DFT results

orthorhombic NaSi₆ (space group No. 63) was studied in r²SCAN, where its reflectivity at 450 nm equals 42 %, its reflectivity at 550 nm equals 33 %, its reflectivity at 633 nm equals 28 % and its reflectivity at 650 nm equals 28 %.

monoclinic In₃SbSe₆ (space group No. 11) was studied in r²SCAN+rVV10, where its mean Bader atomic volume of indium equals 17.8 Å^3, its mean Bader atomic volume of antimony equals 22.7 Å^3 and its mean Bader atomic volume of selenium equals 30.3 Å^3.

monoclinic K₂U₂NpS₆ (space group No. 12) was studied in r²SCAN+rVV10, where its magnitude of ms(U) with SOC equals 2.15 Bohr magnetons, its magnitude of ms(Np) with SOC equals 3.43 Bohr magnetons and its net spin magnetisation including spin-orbit coupling equals 8.63 μB per formula unit.

Within HSE06, monoclinic NaBaBO₃ (space group No. 12) is found to have a calculated electronic band gap of 5.53 eV.

Within r²SCAN+U, rhombohedral cobalt zirconium hexafluoride (space group No. 148) is found to have a bulk modulus B0 of 11 GPa.

Within r²SCAN+U, tetragonal cobaltic fluoride (space group No. 140) is found to have an EFG tensor eigenvalue Vzz for Co of 19.4 ×10²¹ V/m², an electric field gradient asymmetry η at the cobalt nucleus of 0.29, a Co quadrupolar coupling magnitude of 197 MHz and a highest-frequency Co NQR line of 41.8 MHz.

Within r²SCAN, cubic Ni₇Al (space group No. 225) (remark: metallic, and in good metals electrons carry most of the heat) is found to have a K/G of 1.99, a longitudinal speed of sound of 6.21 km s⁻¹, a transverse sound velocity of 3.40 km s⁻¹, a mean sound speed of 3.79 km s⁻¹, a Debye temp. of 512 K and a κ_min of 1.5 W/(m K).

Within r²SCAN, tetragonal RuRhPdPt (space group No. 99) is found to have a colour parameter L* of 91, a CIELAB a* of 0.00, a b* (CIELAB color) of 2 and a CIELAB chroma of 2.

Mg3Pd2In (space group P4/mmm) was studied in r²SCAN, where its ε2 at 3 eV excluding the intraband (Drude) term equals 8.4 and its ε2 at 5 eV excluding the intraband (Drude) term equals 3.6.

hexagonal CaRh₆SiP₃ (space group No. 187) was studied in r²SCAN, where its Fermi-level DOS projected onto Ca 3d orbitals (per eV per Ca atom) equals 0.18, its Fermi-level DOS projected onto Rh 4d orbitals (per eV per Rh atom) equals 0.57, its Fermi-level DOS projected onto Si 3p orbitals (per eV per Si atom) equals 0.14 and its Fermi-level DOS projected onto P 3p orbitals (per eV per P atom) equals 0.27.

trigonal Ca₉Sn₃N₂ (space group No. 164) was studied in r²SCAN, where its cell volume per atom equals 25.7 Å^3/atom.

tetragonal WPt₉Ga₂ (space group No. 123) was studied in r²SCAN, where its Fermi-level DOS projected onto W 5d orbitals (per eV per W atom) equals 1.51, its Fermi-level DOS projected onto Pt 5d orbitals (per eV per Pt atom) equals 0.43, its Fermi-level DOS projected onto Ga 4s orbitals (per eV per Ga atom) equals 0.012 and its Fermi-level DOS projected onto Ga 4p orbitals (per eV per Ga atom) equals 0.080.

beta-YAl3 (space group R-3m) was studied in r²SCAN, where its real part of the dielectric function at 633 nm equals 2.4 and its imaginary part of the dielectric function at 633 nm equals 28.

Within r²SCAN+rVV10, rhombohedral ordered Sn₀.₂₅Ge₀.₇₅Br₂ (space group No. 166) is found to have a formation enthalpy of -0.60 eV/atom.

Within r²SCAN, orthorhombic LaAg₅Al₂ (space group No. 71) is found to have a D(EF) of 0.41 per eV per atom.

Within r²SCAN, cubic MgNi₄Sb (space group No. 216) is found to have a C_abs/V of a small sphere in water (400–700 nm) of 16 μm²/μm³ and a C_abs/V of a small sphere in water (700–1350 nm) of 4.7 μm²/μm³.